First-principles data

r2SCAN meta-GGA run on Y2GaGe2 in #127 finished: magnetic moment = 0.00 μ_B/atom
DFT (PBEsol) run on CrNpO6 in #84 finished: magnetic moment = 0.12 μ_B/atom
r²SCAN+U run on LiVO2 in Cmcm finished: magnetic moment = 0.00 μ_B/atom
r²SCAN+U run on Li3Ni2RuO6 in #12 finished: magnetic moment = 0.00 μ_B/atom
r²SCAN+rVV10 run on Zn(BF4)2 in #147 finished: magnetic moment = 0.00 μ_B/atom
r²SCAN+U run on LiNi4O4F in #139 finished: magnetic moment = 0.00 μ_B/atom
DFT (PBE) run on YCo2B2C in #139 finished: magnetic moment = 0.00 μ_B/atom
DFT-LDA run on HfSeS in #156 finished: magnetic moment = 0.00 μ_B/atom
r2SCAN meta-GGA run on NaCl in #136 finished: magnetic moment = 0.00 μ_B/atom
r2SCAN meta-GGA run on MnFe2Ir2Pt in #12 finished: magnetic moment = 0.00 μ_B/atom
r²SCAN+rVV10 run on CaCN2 in R-3m finished: magnetic moment = 0.00 μ_B/atom
r2SCAN meta-GGA run on MgCu2-type BaPt2 finished: magnetic moment = 0.00 μ_B/atom